Calculated properties

| Compound | Symmetry | System | Functional | Result |
|---|---|---|---|---|
| ZrSi₂O₆ | C222 | uniaxial strain ∥ [010]: -2% | GGA-PBEsol | E_strain 1.559 meV/atom; uniaxial stress σ (positive in tension) -1.317 GPa |
| Ir₂PdNiSi₄ | Pm | shear strain of +3% between the [100] and [010] directions | CHGNet 0.3.0 (machine-learned potential) | E_strain -0.035 meV/atom; shearing stress 0.216 GPa |